DFT results

interstitial O near the a-SiO2/a-InGaZnO4 interface, 1.2 Å into the amorphous InGaZnO4 from interface 1, bonded to 1 In + 1 O at charge +2, bonded to 2 Ga + 1 In at charge -2
functional: HISS
remark: one site in one model; a metastable level in HSE06; the glass itself may hold the carrier; the defect moves or rebonds away from this site; the same calculation in HSE06 missed its lab check
thermodynamic transition level ε(0/-1) relative to the valence band maximum of amorphous InGaZnO4: 2.90 eV